Calculated properties

crystal & space group & system & experimental value & method & remark & result \\
\hline
tetragonal La2Pd2Te(100) & P4/mbm, No. 127 & 3.9 Å thick layer & - & mBEEF & - & D(E) averaged from about 0.2 eV below to about 0.2 eV above EF 0.317 states/eV per atom \\
orthorhombic Ta2Ru & Cmcm, No. 63 & neutral Ta monovacancy (V_{Ta}) (next to 4 Ru and 10 Ta), 36-atom host supercell & - & PBEsol & - & D(E) averaged from about 0.4 eV below to about 0.4 eV above EF 0.792 states/eV per atom \\
monoclinic Ga4NP2As(010) & Cm, No. 8 & 5.6 Å thick layer & - & r²SCAN & - & computed electronic band gap 0.88 eV \\
wurtzite gallium nitride & - & vanadium-for-Ga substitution, 1/24 substitution & undoped GaN (2H, P63mc): band gap = 3.4 eV & HSE03 & doubtful & computed largest energy gap near the Fermi level 2.014 eV \\
orthorhombic YCuO3(100) & Pnma, No. 62 & 12.4 Å thick layer & - & HSE06 & - & computed Eg^dir 1.752 eV \\
GaAl3Sb4 & Pm & Si substituting for Ga, 1 in 4 & - & HSE06 & doubtful: it includes the strain energy of another functional's geometry & substitutional energy 1.78 eV \\
LiAg2ScBi2 & C2/m & - & - & PBEsol & - & cell volume per atom 21.6 Å^3/atom \\
Hf2NiCu3Ga2 & P3m1 & - & - & r²SCAN & - & D(E) averaged from about 0.2 eV below to about 0.2 eV above EF 0.400 states/eV per atom \\